First-principles data

LC-ωPBE-D3(BJ)/SMD//B3LYP-D4 run on aqueous-phase reaction of Si(OH)3-OH with water that breaks the Si–O bond, extra explicit H2O: 6, medium: pure water, mechanism: associative (remark: this method missed its lab check; in ωB97M-V/SMD it lies below a neighboring minimum, so is no barrier from that side) finished: Gibbs energy of the first transition state relative to the separated reactants (Si-O forms and H transfer, 25 °C) = 68.7 kJ/mol
ωB97M-V/C-PCM//B3LYP-D4 run on Ge(GeH3)(OH)2-H + H2O2 reaction (Ge–H oxidation, aqueous, Ge cluster model), multistep oxidation in 1 M etchant with 3 extra explicit solvent waters (remark: this method missed its lab check; in ωB97M-V/SMD it lies below a neighboring minimum, so is no barrier from that side) finished: Gibbs energy of the first transition state relative to the separated reactants (Ge-O forms and 2 H transfers, 25 °C) = 83.7 kJ/mol
LC-ωPBE-D3(BJ)/SMD//B3LYP-D4 run on Si–O bond cleavage in SiH2(GeH3)-OH (a cluster model of SiGe) by HF2⁻ in aqueous solution, 3 additional explicit H₂O, etchant at 1 mol L⁻¹, associative reaction path (remark: this method missed its lab check; no saddle was found, so a constrained structure stands in for it) finished: Gibbs energy of the first transition state relative to the separated reactants (Si-F forms, 25 °C) = 51.5 kJ/mol, Gibbs energy of the third transition state relative to the separated reactants (Si-O breaks, 25 °C) = 36.0 kJ/mol
PBE0-D3(BJ)/SMD//B3LYP-D4 run on Ge–Si bond cleavage in GeH2F-SiH3 (a cluster model of SiGe) by OH⁻ in aqueous solution, 3 additional explicit H₂O, etchant at 1 mol L⁻¹, associative reaction path (remark: this method missed its lab check; no saddle was found, so a constrained structure stands in for it; in ωB97M-V/SMD it lies below a neighboring minimum, so is no barrier from that side) finished: Gibbs energy of the first transition state relative to the separated reactants (Ge-O forms, 25 °C) = 30.9 kJ/mol
PBE0-D3(BJ)/SMD//B3LYP-D4 run on the aqueous cleavage of the Ge-O bond of Ge(OH)-OGeOH (a cluster model of GeO) by F⁻, 3 further explicit waters, etchant at 1 mol/L, associative path (remark: this method missed its lab check; no saddle was found, so a constrained structure stands in for it; in ωB97M-V/SMD it lies below a neighboring minimum, so is no barrier from that side) finished: Gibbs energy of the first transition state relative to the separated reactants (Ge-O forms, 25 °C) = 21.8 kJ/mol
LC-ωPBE-D3(BJ)/SMD//B3LYP-D4 run on aqueous cleavage of the Si-C bond of SiF3-C6H5 (a cluster model of a low-k film, as made or after a plasma) by HF2⁻, 3 additional explicit H₂O, etchant at 1 mol L⁻¹, associative reaction path (remark: this method missed its lab check; no saddle was found, so a constrained structure stands in for it) finished: Gibbs energy of the first transition state relative to the separated reactants (Si-F forms, 25 °C) = 33.6 kJ/mol
r2SCAN-D4/SMD//B3LYP-D4 run on Ga–N oxidation by H2O2(aq) in GaN modeled as the Ga(OH)2(H2O)-NH2 cluster, multistep oxidation in 1 M etchant with 3 extra explicit solvent waters (remark: this method missed its lab check; includes the metal's uptake of water; the metal may hold too few waters) finished: Gibbs energy of the first transition state relative to the separated reactants (Ga-O forms and 2 H transfers, 25 °C) = 32.2 kJ/mol
ωB97M-V/SMD//B3LYP-D4 run on Si–Ge oxidation by H2O2(aq) in SiGe modeled as the Si(GeH3)(OH)F-GeH3 cluster, multistep oxidation in 1 M etchant with 3 extra explicit solvent waters (remark: this method missed its lab check; in ωB97M-V/SMD it lies below a neighboring minimum, so is no barrier from that side) finished: Gibbs energy of the first transition state relative to the separated reactants (Si-O forms and H transfer, 25 °C) = 43.2 kJ/mol
r2SCAN-D4/SMD//B3LYP-D4 run on wet-etch reaction in which aqueous NH2O⁻ breaks the Si-Si bond of silicon modeled as a SiH2F-SiH3 cluster, 3 additional explicit H₂O, etchant at 1 mol L⁻¹, associative reaction path (remark: this method missed its lab check; no saddle was found, so a constrained structure stands in for it) finished: Gibbs energy of the first transition state relative to the separated reactants (Si-O forms, 25 °C) = 28.4 kJ/mol
ωB97M-V/SMD//B3LYP-D4 run on aqueous cleavage of the Si-O bond of Si(OH)2-O in the ring Si(OH)2O(SiH2O)3 (a cluster model of SiO2) by HF, 3 additional explicit H₂O, etchant at 1 mol L⁻¹, associative reaction path (remark: this method missed its lab check) finished: Gibbs energy of the first transition state relative to the separated reactants (Si-F forms and 3 H transfers, 25 °C) = 55.3 kJ/mol, Gibbs energy of the first intermediate relative to the separated reactants (adduct, 25 °C) = 15.7 kJ/mol, Gibbs energy of the second intermediate relative to the separated reactants (adduct, 25 °C) = 37.6 kJ/mol, Gibbs energy of the third transition state relative to the separated reactants (H transfer, 25 °C) = 43.5 kJ/mol, Gibbs energy of the third intermediate relative to the separated reactants (adduct, 25 °C) = 43.0 kJ/mol
ωB97M-V/SMD//B3LYP-D4 run on aqueous-phase hydrolysis of the Ge-O linkage by water in the GeH(SiH3)2-OH cluster representing SiGe, extra explicit H2O: 3, medium: pure water, mechanism: associative (remark: this method missed its lab check; in ωB97M-V/SMD it lies below a neighboring minimum, so is no barrier from that side) finished: Gibbs energy of the first transition state relative to the separated reactants (Ge-O forms and 2 H transfers, 25 °C) = 100.2 kJ/mol, Gibbs energy of the second transition state relative to the separated reactants (Ge-O breaks and 2 H transfers, 25 °C) = 100.1 kJ/mol
DLPNO-CCSD(T)/CBS//B3LYP-D4 plus ωB97M-V/SMD solvation run on aqueous cleavage of the Si-Si bond of SiF3-SiH2CH3 (a cluster model of carbon-doped silicon) by F⁻, 3 additional explicit H₂O, etchant at 1 mol L⁻¹, associative reaction path (remark: this method missed its lab check; no saddle was found, so a constrained structure stands in for it) finished: Gibbs energy of the first transition state relative to the separated reactants (Si-F forms, 25 °C) = 33.0 kJ/mol
ωB97M-V/SMD//B3LYP-D4 run on the aqueous cleavage of the Si-O bond of Si(CH2OH)(OH)2-OSiH3 (a cluster model of a low-k film or a silane's monolayer) by acid hydrolysis with H3O⁺, 3 further explicit waters, etchant at 1 mol/L, associative path (remark: this method missed its lab check; in ωB97M-V/SMD it lies below a neighboring minimum, so is no barrier from that side; probably too high, as the hydronium must stay beside the bond) finished: Gibbs energy of the first transition state relative to the separated reactants (Si-O forms and 2 H transfers, 25 °C) = 77.3 kJ/mol, Gibbs energy of the second transition state relative to the separated reactants (Si-O breaks and H transfer, 25 °C) = 76.7 kJ/mol
ωB97M-V/SMD//B3LYP-D4 run on SiGe oxide etching by acid hydrolysis with H3O⁺(aq) (cluster GeF3-OSiH3, Ge-O bond broken), 3 additional explicit H₂O, etchant at 1 mol L⁻¹, associative reaction path (remark: this method missed its lab check; no saddle was found, so a constrained structure stands in for it) finished: Gibbs energy of the first transition state relative to the separated reactants (Ge-O forms and H transfer, 25 °C) = 36.9 kJ/mol
PBE0-D3(BJ)/SMD//B3LYP-D4 run on aqueous oxidation of the Ge-Ge bond of Ge(OGeH3)2(GeH3)-GeH3 (a cluster model of germanium under its native oxide) by H2O2, multistep oxidation in 1 M etchant with 3 extra explicit solvent waters (remark: this method missed its lab check; in ωB97M-V/SMD it lies below a neighboring minimum, so is no barrier from that side) finished: Gibbs energy of the first transition state relative to the separated reactants (Ge-O forms and 2 H transfers, 25 °C) = 78.8 kJ/mol
PBE0-D3(BJ)/SMD//B3LYP-D4 run on Ga–N bond cleavage in Ga(OH)2(H2O)-NHGa(OH)2(H2O) (a cluster model of GaN) by F⁻ in aqueous solution, 3 additional explicit waters, etchant concentration 1 mol/L, via initial coordination of the entering group to the metal (remark: this method missed its lab check; includes the metal's uptake of water; the metal may hold too few waters; forms with a further bridge, which can be much lower, were left out) finished: Gibbs energy of the first transition state relative to the separated reactants (Ga-F forms, 25 °C) = 16.1 kJ/mol